Formula, Space group, Method, Maximum zone-center phonon frequency with LO-TO splitting [cm-1]
KBaGdMo3O12, Cc, "r2SCAN+U, with HSE06's ε∞", 964